According to HSE06, a B_Si-H_i pair in low quartz (SiO2) (charge -1, spin 1/2, about C1 symmetry, nucleus: O with 2 Si at 1.61 Å, 2.43 Å from the atom with the most spin) (remark: this charge is never the stable one) has a principal ¹⁷O hyperfine value (smallest in size) of -9.06 MHz, a principal ¹⁷O hyperfine value (middle in size) of -9.12 MHz, a principal ¹⁷O hyperfine value (largest in size) of -19.9 MHz and a core-polarization part of the isotropic ¹⁷O hyperfine coupling of 2.46 MHz.